Compound  Symmetry  Case  Functional  Remark  Result
K2As3  Fmmm  Ba substituting for K (8-fold site), 1 in 12  SOGGA  -  ΔE_sub -0.85 eV
Pb7S5Se2  P-1  -  WC  doubtful: it includes the strain energy of another functional's geometry  formation energy -0.62 eV per atom